Ge-I, C_Ge–S_Ge pair, at the measured lattice, charge +1, spin 1/2, about C3v symmetry, nucleus: Ge with 4 Ge at 2.44 to 2.45 Å, 6.37 Å from the atom with the most spin, mean of 3 alike by HSE06 (remark: the isotropic part lacks core polarization) => ⁷³Ge isotropic HF parameter a -1.64 MHz, b(⁷³Ge) (hyperfine tensor with A∥ = a + 2b) -0.35 MHz